Simulation summary

* RuNiLa2B2N2 [P-4m2]: r²SCAN resistivity × MFP, worst axis 29.1 ×10⁻¹⁶ Ω m²
* CaGa2 intermetallic [P63/mmc]: r²SCAN resistivity × MFP, worst axis 131 ×10⁻¹⁶ Ω m²
* Zr5Ga2Sb2 (zirconium gallium antimonide) [Cmce]: r²SCAN resistivity × MFP, worst axis 27.6 ×10⁻¹⁶ Ω m²
* Ag3BSe4 [Pmn21]: r²SCAN resistivity × MFP, worst axis 33.1 ×10⁻¹⁶ Ω m²